Simulation summary

Task: estimate the DFT-PBE result for TiFeLa2O6 in P4/mmm (at 1.5 GPa).
Answer: atomic volume 12.1 A^3/atom

Q: What does DFT-r2SCAN give for Cs2SeBr6 in Fm-3m?
A: The atomic volume is 35.7 A^3/atom.

Task: estimate the PBE+D3(BJ) result for AsSbSTe2 in R3m.
Answer: atomic volume 26.5 A^3/atom

Q: What does rev-vdW-DF2 give for Al3TiO6 in R3 (+0.75% biaxial strain in the (0001) plane)?
A: The atomic volume is 9.3 A^3/atom.